First-principles data

Compound & Space group & Case & Theory & Volume [Å³/atom] \\
\hline
monoclinic ZrGeSi2O8 & P2/m & +2% biaxial strain in the (100) plane & DFT (PBE) & 9.9 \\
trigonal ZrSiC2 & P3m1 & P3m1 order with 38% unlike pairs & PET-OMat-S+D3(BJ) (machine-learned potential) & 13.2 \\